clean (0001) facet of Ru, full inhibitor layer of isopropanol (bound by iPrOH → C3H7O* + ½ H2), surface cell area 1.57 nm², 3.8 molecules nm⁻² | optB88-vdW//r2SCAN+rVV10 (remark: r2SCAN+rVV10 missed its lab check on layers' densities and losses) | reaction energy per molecule, averaged over the layer -1.06 eV | reaction energy of putting back the most weakly held molecule -0.88 eV
diamond cubic elemental silicon, vacancy-oxygen pair (V_Si–Oᵢ), N↑ − N↓ equivalent to 0 μB at q = 0 and 1 μB at q = -1 | HSE06 hybrid DFT | E(-/0) - E_VBM 0.88 eV | E_CBM - E(-/0) 0.26 eV
clean Mo(110) single-crystal surface, ordered monolayer of the alkyne C12H5F17 (R-C≡CH → RCC* + ½ H2, R = 1H,1H,2H,2H-perfluorodecyl), coverage 3.58 molecules nm⁻², 1 per surface cell | BEEF-vdW on rev-vdW-DF2 geometries (remark: not checked against measurements) | reaction energy per molecule relative to the uncoated surface and gas-phase molecules (negative = favorable) -3.80 eV | work function of the surface without the monolayer 4.79 eV
the gas-phase oxidative addition Ru(C6H6) + H2 → RuH2(C6H6) | PW6B95-D3(BJ)//ωB97X-D3(BJ) (ωB97X-V for some structures) (remark: the same calculation in ωB97M-V missed its lab check on transition metals' reaction enthalpies) | ΔrH(298 K) -119.1 kJ mol⁻¹